First-principles data

Task: estimate the r2SCAN result for the recoil ejection of OH from the surface of hydroxylated anatase TiO2(001), with 4.7 terminal OH per nm² (kick along the outward normal to the group OH as a whole, which has 1 O-Ti bond to the surface and whose O lies 0.75 Å below the highest atom, 1.28 nm² cell at 0 K).
Answer: interatomic distance in the O–Ti bond to the surface before momentum transfer 1.86 Å, O–H distance inside the group before the recoil kick 0.97 Å, net charge of the group from Bader analysis before the impulse -0.54 e, q_Bader of the kicked O (before the kick) -1.18 e and average net atomic charge (Bader) per Ti atom bonded to it before the recoil is applied 2.24 e